CdHgZn$_{2}$Te$_{4}$ [Cm] / Stillinger-Weber (force field) / transverse speed of sound in a polycrystal: 1.703 km/s / elastic Debye temperature: 180.9 K
Ga$_{5}$P$_{4}$As [I$\bar{4}$m2] / DFT (LDA) / transverse speed of sound in a polycrystal: 3.467 km/s / elastic Debye temperature: 420.4 K
RaBe2AsP [Cmcm] / DFT-PBEsol / transverse speed of sound in a polycrystal: 2.787 km/s / elastic Debye temperature: 343.4 K
SnPbGe$_{7}$Si [Cm] / MACE-MPA-0 (machine-learned potential) / transverse speed of sound in a polycrystal: 2.178 km/s / elastic Debye temperature: 245.8 K
Cs$_{2}$MgI$_{3}$Br [Immm] / DFT-PBEsol / transverse speed of sound in a polycrystal: 1.150 km/s / elastic Debye temperature: 110.7 K
MgF2 [Pa-3] / DFT-r2SCAN / transverse speed of sound in a polycrystal: 4.342 km/s / elastic Debye temperature: 669.6 K [measured: MgF2 (rutile, P42/mnm): transverse speed of sound = 4.164 km/s (polycrystal, 298 K, ultrasonic pulse); MgF2 (tetragonal, P42/mnm): Debye temperature = 535 K (single crystal)]
AlGa3SiO8 [Cm] / DFT-PBEsol / transverse speed of sound in a polycrystal: 4.298 km/s / elastic Debye temperature: 656.9 K
Mg$_{2}$CdTi$_{3}$Ru$_{3}$Ir$_{3}$ [Imm2] / MACE-MPA-0 (machine-learned potential) / transverse speed of sound in a polycrystal: 2.583 km/s / elastic Debye temperature: 348.4 K
K$_{4}$Ca$_{2}$Cd$_{2}$Bi$_{3}$Sb [Fmm2] / PET-MAD-S 1.6 (machine-learned potential) / transverse speed of sound in a polycrystal: 1.677 km/s / elastic Debye temperature: 167.4 K
Cu3VS2Te2 [Cmm2] / DFT-PBEsol / transverse speed of sound in a polycrystal: 2.149 km/s / elastic Debye temperature: 255.7 K
CsSnCl$_{2}$Br [Cm] / PBEsol+D3 / transverse speed of sound in a polycrystal: 1.467 km/s / elastic Debye temperature: 151.8 K
PbB$_{2}$Se$_{2}$S$_{2}$ [C2] / PET-OMAD-S (machine-learned potential) / transverse speed of sound in a polycrystal: 2.150 km/s / elastic Debye temperature: 262.3 K
Lu2Mn3NiGe4 [C222] / DFT-r2SCAN (remark: doubtful) / transverse speed of sound in a polycrystal: 2.424 km/s / elastic Debye temperature: 312.5 K
In$_{4}$Br$_{3}$Cl [Cm] / SevenNet-l3i5 (machine-learned potential) / transverse speed of sound in a polycrystal: 0.871 km/s / elastic Debye temperature: 89.36 K
HfZr5N2 [C2] / PET-OMat-S (machine-learned potential) / transverse speed of sound in a polycrystal: 2.981 km/s / elastic Debye temperature: 376.9 K
BaRaTe6 [P-4] / DFT-r2SCAN / transverse speed of sound in a polycrystal: 1.628 km/s / elastic Debye temperature: 160.8 K
LaY2InN [P4/mmm] / DFT-PBEsol / transverse speed of sound in a polycrystal: 3.004 km/s / elastic Debye temperature: 347.3 K
Sr2Ca2Zn2BiAs3 [Cm] / DFT-PBEsol / transverse speed of sound in a polycrystal: 2.397 km/s / elastic Debye temperature: 267.7 K
Cs$_{3}$KAg$_{2}$P$_{2}$ [Pm] / DFT-PBEsol / transverse speed of sound in a polycrystal: 1.317 km/s / elastic Debye temperature: 138.5 K
CuBSSe [Cc] / DFT-HSE06 / transverse speed of sound in a polycrystal: 3.408 km/s / elastic Debye temperature: 452.6 K
Cs$_{2}$K$_{2}$Cd$_{4}$As$_{3}$P [Cm] / DFT-PBEsol / transverse speed of sound in a polycrystal: 1.969 km/s / elastic Debye temperature: 206.9 K
Ca6SeTe2S3 [C2] / PET-OMAD-S (machine-learned potential) / transverse speed of sound in a polycrystal: 2.997 km/s / elastic Debye temperature: 334.8 K
Sr$_{2}$MgBi$_{2}$ [Cmc2$_{1}$] / DFT-PBEsol / transverse speed of sound in a polycrystal: 1.696 km/s / elastic Debye temperature: 172.1 K
ZnNiO2 [Pmmm] / DFT-PBEsol / transverse speed of sound in a polycrystal: 3.270 km/s / elastic Debye temperature: 521.1 K
Mg6TeS5 [Cm] / DFT-PBEsol / transverse speed of sound in a polycrystal: 2.594 km/s / elastic Debye temperature: 300.9 K
LuMgTi4Co6 [I4/mmm] / DFT-PBEsol / transverse speed of sound in a polycrystal: 2.685 km/s / elastic Debye temperature: 377.4 K
Sr$_{4}$Au$_{4}$BiSb$_{3}$ [P$\bar{4}$3m] / MACE-MPA-0 (machine-learned potential) / transverse speed of sound in a polycrystal: 1.144 km/s / elastic Debye temperature: 124.4 K
Ba$_{6}$In$_{2}$ON [Fm$\bar{3}$m] / DFT (LDA) / transverse speed of sound in a polycrystal: 1.790 km/s / elastic Debye temperature: 188.4 K
Rb$_{3}$AuI$_{2}$ [Immm] / HSE03 / transverse speed of sound in a polycrystal: 1.123 km/s / elastic Debye temperature: 101.2 K
SnPb$_{2}$S$_{2}$I$_{2}$ [C2/m] / PET-MAD-S 1.6 (machine-learned potential) / transverse speed of sound in a polycrystal: 1.264 km/s / elastic Debye temperature: 128.8 K
MoVSi$_{2}$ [P2/m] / DFT-PBEsol / transverse speed of sound in a polycrystal: 3.584 km/s / elastic Debye temperature: 503.3 K
Fe$_{5}$Al$_{4}$Si [P4/mmm] / DFT-PBEsol / transverse speed of sound in a polycrystal: 4.408 km/s / elastic Debye temperature: 651.1 K